Calculated properties

At the rev-vdW-DF2 level, the reaction CH3CH(CH3)O* → CH3C(CH3)O* + H* on Ir(111) (remark: this method missed its lab check) shows a forward activation barrier from the adsorbed reactant of 0.25 eV.
At the r2SCAN on r2SCAN+rVV10 geometries level, a Cl atom (bonded to Al; one of 2 alike) of intact adsorbed AlCl3 on Ru(0001) slab with an ordered (2×2) overlayer of O adatoms in threefold hcp positions (¼ monolayer) (θ = 0.99 nm⁻²) shows a ground-state Bader charge of Cl of -0.80 e, a final-state partial charge on Cl from Bader analysis, including the charge of the core hole of 0.00 e, an increase in the adsorbate's Bader electron population with the core hole (an overestimate of the charge transfer) of 0.26 and an initial-state ΔBE(Cl 2p3/2) range across like atoms (max − min) of 0.12 eV.